DFT results

Ba2LaFeO6 (space group Fm-3m), neutral Ba vacancy, 30-atom cell / r²SCAN (remark: not the ground state) / mean outward relaxation of the nearest neighbours around the defect: 0.077 Å / largest host-atom relaxation distance: 0.132 Å